Calculated properties

PBEsol ΔSCF on r²SCAN+rVV10 geometries gives a surface Ni atom (bonded to 4 Si, and to I of the adsorbate; 0.1 Å above the adsorbate-free surface's top heavy atom; one of 2 alike) beside intact adsorbed SiI4 on clean NiSi(010) (Pnma setting, b the shortest axis) (surface concentration Γ = 0.89 nm⁻²) (remark: its lab check passed, but had no case like this; the thin slab distorts; the surface is metastable, as it has a lower form; partly dissociated, with a bond stretched by over 18%; at best metastable, as a reacted form is lower) a XPS chemical shift of Ni 2p3/2 from the substrate component of -0.71 eV.